| compound | space group | functional | r2SCAN electronic dielectric constant |
|---|---|---|---|
| delta-SrSiO3 | - | r²SCAN | 2.73 |
| spinel ZnIn2O4 | Fd-3m | r²SCAN | 4.22 |
| xenotime YPO4 | I41/amd | r²SCAN | 3.12 |
| Ga4SnSb2Se | #121 | r²SCAN | 15.45 |
| Ba2LuNbO6 | #225 | r²SCAN | 4.54 |
| Li2MgSnSe4 | #82 | r²SCAN | 4.85 |
| CuCdGaS3 | Cm | r²SCAN | 7.12 |
| Ba3Ti2O7 | #42 | r²SCAN | 4.86 |
| CaAl2O4 | P21/m | r²SCAN | 3.08 |
| GaAl7N8 | #8 | r²SCAN | 4.34 |
| Ca3SbP | #221 | r²SCAN | 9.94 |
| SiBr2Cl2 | #15 | r²SCAN | 2.72 |
| CuInGeSe4 | #82 | r²SCAN | 8.48 |
| NaAsTe2 | #15 | r²SCAN | 11.58 |
| Mg3V2O8 | #64 | r²SCAN | 3.56 |
| Ga4SnS7 | #31 | r²SCAN | 5.70 |